Simulation summary

[HSE06] wurtzite aluminum nitride (space group P63mc), Ti-on-Al substitution next to a Sc-on-Al substitution (Ti_Al–Sc_Al), charge 0, spin 1/2, about Cs symmetry, nucleus: Al with 4 N at 1.85 to 1.90 Å, 3.19 Å from the atom with the most spin, mean of 2 alike (remark: the isotropic part lacks core polarization): principal ²⁷Al hyperfine coupling of smallest magnitude = 2.03 MHz, aluminum-27 A-tensor principal value ranked second by magnitude = 2.97 MHz, ²⁷Al principal hyperfine constant Aii (largest in magnitude) = 4.50 MHz